Computed values

Compound & Symmetry & Case & Functional & Result \\
\hline
monoclinic HfO2 & P21/c & Lu on Hf's site next to Sn on Hf's site, charge 0, spin 1/2, about C1 symmetry, nucleus: Hf with 7 O at 2.00 to 2.32 Å, 2.15 Å from the atom with the most spin & r²SCAN on HSE06 geometries & net unpaired spin inside the atomic Voronoi polyhedron -0.013 electrons \\
3C-SiC & F-43m & Mo on Si's site, 3C polytype, charge 0, spin 1, about Td symmetry, nucleus: Si with 4 C at 1.87 to 1.89 Å, 3.12 Å from the atom with the most spin, mean of 12 alike & HSE06 hybrid DFT & net unpaired spin inside the atomic Voronoi polyhedron 0.018 electrons; atomic s spin population ρ$_{s}$ (PAW sphere) 0.005 electrons; net p-electron spin within the atom's projector augmented-wave sphere 0.008 electrons; integrated d spin density inside the atomic PAW sphere 0.001 electrons \\